Br/Ru(10-10) with 1.1 Br atoms nm⁻² adsorbed on the originally clean surface, reaction HBr(g) → Br(surface) + 1/2 H2(g), 0.92 nm² cell by rev-vdW-DF2//r2SCAN+rVV10 (remark: r2SCAN+rVV10 missed its lab check; r2SCAN+rVV10's magnetism here may be an artefact) => mean energy of reaction for building up this coverage from zero -2.06 eV
reaction Ru(C6H6)(chd)* → Ru(C6H6)* + chd* on Al-terminated RuAl(100) precovered with 4.3 C2H5 per nm², 1.61 nm² cell, chd: 1,3-cyclohexadiene by RPBE//rev-vdW-DF2 (remark: only an estimate, as no saddle converged; the reactant is unbound in this method, so this means little) => activation energy (E_a) relative to the adsorbed reactant state 6.95 eV
the gas-phase oxidative addition IrH(CO)3 + CH3OH → IrH2(CH3O)(CO)3 by ωB97M-V//ωB97X-D3(BJ) (remark: this method missed its lab check on transition metals' reaction enthalpies) => ΔH_r(T = 298 K) -0.6 kJ/mol, reaction Gibbs energy Δ_rG at 100 °C and 1 bar 64.7 kJ/mol, reaction Gibbs energy Δ_rG at 200 °C and 1 bar 82.7 kJ/mol, reaction Gibbs energy Δ_rG at 300 °C and 1 bar 100.5 kJ/mol, reaction Gibbs energy Δ_rG at 400 °C and 1 bar 118.3 kJ/mol
monoclinic HfO2 (P21/c), Ca on Hf's site next to W on Hf's site, in its lowest form at each charge by HSE06 (remark: not checked against measurements) => algebraically smallest eigenvalue of P_ij, the elastic dipole tensor, in the 0 charge state (positive if the crystal expands) -0.1 eV, intermediate eigenvalue of the elastic dipole tensor in charge state 0 (positive for lattice expansion) 3.3 eV, P_1 in the 0 charge state (elastic dipole principal values ordered P_1 ≥ P_2 ≥ P_3, positive for dilatation of the crystal) 4.4 eV